Computed values

r²SCAN predicts that intermetallic Y3Ni2Al7 (R-3m) has a shear modulus of 71.8 GPa, a Young's modulus of 173 GPa, a Poisson ratio of 0.21, a density of 4.42 g/cm³, a hydrostatic bulk modulus of 98.5 GPa and a universal anisotropy index of 0.05.